Crystal & Space group & System & Functional & Remark & Result \\
\hline
Ta₅Mo₄Co & - & (110)-oriented slab, around 9 angstroms thick, outermost cobalt swapped out for ruthenium & BEEF-vdW & - & N(E) within ~0.2 eV of EF 0.788 states/eV per atom; spin polarization near EF -3.68 %; largest on-site spin moment 0.943 μ_B \\
Rh2ZnSn4 & R-3m & - & PBEsol & - & N(E) within ~0.2 eV of EF 0.412 states/eV per atom \\
tetragonal NbVCo₂ & No. 123 & (110) slab, 7.8 Å thick & PBEsol & doubtful & N(E) within ~0.2 eV of EF 0.924 states/eV per atom; largest on-site spin moment 0.000 μ_B \\
tetragonal ScPdAuAg & No. 119 & (100) slab, 6.0 Å thick & r2SCAN & - & N(E) within ~0.2 eV of EF 0.791 states/eV per atom \\
hexagonal CuTiGe & No. 186 & - & r²SCAN+SOC & - & N(E) within ~0.2 eV of EF 0.429 states/eV per atom \\
RuIrCo₃ & - & (010)-oriented slab, slab thickness of about 7 Å, surface indexed in the ordered cell & HSE06 & - & N(E) within ~0.2 eV of EF 0.378 states/eV per atom; spin polarization near EF -28.33 %; largest on-site spin moment 2.231 μ_B \\
WRhPt & Imm2 & (100) surface, 4.1 Å film & LDA & - & N(E) within ~0.2 eV of EF 1.034 states/eV per atom \\
trigonal ZrNb₂CN₂ & No. 164 & - & optB88-vdW & - & N(E) within ~0.2 eV of EF 0.404 states/eV per atom \\
IrRhPd & P-3m1 & (0001) surface, 13.3 Å film & HSE06 & - & N(E) within ~0.2 eV of EF 0.954 states/eV per atom \\
Pt2Pd & I4/mmm & (110) surface, 3.9 Å film & MS-B86bl & doubtful & N(E) within ~0.2 eV of EF 1.778 states/eV per atom \\
MgMo4Ir5 & P4/mmm & (101) surface, 11.0 Å film & r2SCAN & - & N(E) within ~0.2 eV of EF 0.749 states/eV per atom \\
tetragonal Ba₂TaS₂Se₂ & No. 139 & - & OFR2 & - & N(E) within ~0.2 eV of EF 0.507 states/eV per atom \\
CaRuCuSi₂ & - & (100)-oriented slab, ~8 Å thick & LDA & - & N(E) within ~0.2 eV of EF 0.632 states/eV per atom \\
NiCu5 & P-3m1 & (11-20) surface, 3.8 Å film & r2SCAN & doubtful & N(E) within ~0.2 eV of EF 0.460 states/eV per atom \\
monoclinic TaPtS₂Se₂ & No. 8 & - & rVV10 & - & N(E) within ~0.2 eV of EF 0.591 states/eV per atom; shear modulus (VRH average) 22.02 GPa; VRH-averaged elastic modulus E 56.71 GPa; Poisson's ratio (Voigt–Reuss–Hill average) 0.287 \\
trigonal HfTi₃As₂P₂ & No. 156 & (112̄0) slab, 8.9 Å thick & PBEsol & - & N(E) within ~0.2 eV of EF 0.636 states/eV per atom \\
La2YO3 & P-3m1 & (10-10) surface, 12.1 Å film & PBEsol & - & N(E) within ~0.2 eV of EF 0.476 states/eV per atom \\
monoclinic TaMo₃ & No. 12 & - & vdW-DF3-opt2 & - & N(E) within ~0.2 eV of EF 0.472 states/eV per atom \\
rhombohedral TiSTe & No. 166 & two-dimensional structure, 1 monolayer & r²SCAN+D3(BJ) & - & N(E) within ~0.2 eV of EF 0.458 states/eV per atom \\
L12 Pt₃Ag & - & (311) slab, 7.1 Å thick & optB88-vdW & doubtful & N(E) within ~0.2 eV of EF 1.189 states/eV per atom \\
trigonal Zr₂Ni₄InGa & No. 164 & (101̄0) slab, 7.2 Å thick & HSE06 & - & N(E) within ~0.2 eV of EF 0.463 states/eV per atom \\
rhombohedral Sn₂Si₇C & No. 160 & (112̄0) slab, 5.8 Å thick & r2SCAN & - & N(E) within ~0.2 eV of EF 0.286 states/eV per atom \\
cubic BaPtGa & No. 198 & (001) slab, 6.8 Å thick & PBEsol & - & N(E) within ~0.2 eV of EF 0.400 states/eV per atom \\
tetragonal Co₂ZrGe₂ & No. 139 & - & r2SCAN & - & N(E) within ~0.2 eV of EF 0.527 states/eV per atom \\